When monoclinic Cs2KIn2I5 [No. 12] is calculated with rev-vdW-DF2 (remark: doubtful: it includes the strain energy of another functional's geometry), the mixing energy relative to Cs3In2I5 and K3In2I5 in the C2/m structure is 2.012 meV atom⁻¹.